First-principles data

According to PBE+U, Ba2FeO3 in C2/c has a lattice constant a of 5.784 Å, a lattice constant b of 11.66 Å, a cell length c of 12.85 Å and an angle between the a and c axes of the conventional cell of 94.90 °. According to PBEsol, Ge2SiN4 in Pm (+2% biaxial strain in the (001) plane) has a lattice constant a of 8.062 Å, a lattice constant b of 3.083 Å, a cell length c of 7.854 Å, a ρ_calc of 4.546 g/cc, a mean nearest-neighbour distance of 1.797 Å and a minimum distance from N to its nearest neighbors of 1.739 Å. According to PBE, orthorhombic PtNiCu2Al4 in #47 (ε_biax = -1% in the (001) plane) has a lattice constant a of 2.974 Å, a lattice constant b of 5.867 Å, a cell length c of 6.103 Å, a ρ_calc of 7.623 g/cc, a mean nearest-neighbour distance of 2.562 Å and a minimum distance from Al to its nearest neighbors of 2.537 Å. At the r2SCAN level, Ge3SeTe2 in C2/m (at 2 GPa) shows a lattice constant a of 7.095 Å, a lattice constant b of 12.29 Å, a cell length c of 7.083 Å, a ρ_calc of 6.299 g/cc, a mean nearest-neighbour distance of 2.852 Å and a minimum distance from Se to its nearest neighbors of 2.820 Å. At the r2SCAN+D3(BJ) level, orthorhombic WMo2ReS8 in #25 shows a lattice constant a of 3.164 Å, a lattice constant b of 12.31 Å, a cell length c of 5.504 Å, a ρ_calc of 6.339 g/cc and a mean nearest-neighbour distance of 2.391 Å. When unstrained GeO2 (rutile, P42/mnm) is measured, a = 4.395, c = 2.859 Å. When unstrained GeO2 (α, tetragonal, P42/mnm) is measured, the density is 6.239 g/cm³ (293 K). At the PBE level, rutile GeO2 in P42/mnm (+0.75% uniaxial strain along [110]) shows a lattice constant a of 4.506 Å, a cell length c of 2.900 Å, a ρ_calc of 5.901 g/cc, a mean nearest-neighbour distance of 1.900 Å, a minimum distance from Ge to its nearest neighbors of 1.897 Å and a maximum first-shell Ge–neighbour separation r_max of 1.965 Å. At the rev-vdW-DF2 level, Sn2SSe in Pmn21 (-1.5% biaxial strain in the (010) plane) shows a lattice constant a of 4.050 Å, a lattice constant b of 11.60 Å, a cell length c of 4.337 Å, a ρ_calc of 5.677 g/cc, a mean nearest-neighbour distance of 2.716 Å and a minimum distance from S to its nearest neighbors of 2.639 Å. At the rev-vdW-DF2 level, orthorhombic Pb2BiNbO6 in #25 shows a lattice constant a of 3.942 Å, a lattice constant b of 7.964 Å, a cell length c of 5.408 Å, a ρ_calc of 7.943 g/cc and a mean nearest-neighbour distance of 2.091 Å. In the lab, unstrained Cu3Se2 (umangite, P-421m) shows a density of 6.604 g/cm³ (X-ray density). In the lab, unstrained Cu3Se2 (umangite, tetragonal, P-421m) shows a = 6.402, c = 4.276 Å. According to r2SCAN, tetragonal Cu3Se2 in #113 (ε_biax = +2% in the (001) plane) has a lattice constant a of 6.458 Å, a cell length c of 4.220 Å, a ρ_calc of 6.579 g/cc, a mean nearest-neighbour distance of 2.438 Å, a minimum distance from Cu to its nearest neighbors of 2.411 Å and a maximum first-shell Cu–neighbour separation r_max of 2.681 Å. According to PBE, tetragonal In3NAs2 in #119 has a lattice constant a of 4.118 Å, a cell length c of 17.24 Å, a ρ_calc of 5.773 g/cc and a mean nearest-neighbour distance of 2.468 Å. According to r2SCAN, HfZrTi2N4 in Cmmm (+1.5% biaxial strain in the (001) plane) has a lattice constant a of 6.353 Å, a lattice constant b of 8.960 Å, a cell length c of 3.098 Å, a ρ_calc of 7.937 g/cc, a mean nearest-neighbour distance of 2.211 Å and a minimum distance from Zr to its nearest neighbors of 2.247 Å. According to PBEsol, orthorhombic HfMoN2 in #58 has a lattice constant a of 5.028 Å, a lattice constant b of 5.736 Å, a cell length c of 2.968 Å, a ρ_calc of 11.74 g/cc, a mean nearest-neighbour distance of 2.216 Å and a minimum distance from N to its nearest neighbors of 2.215 Å.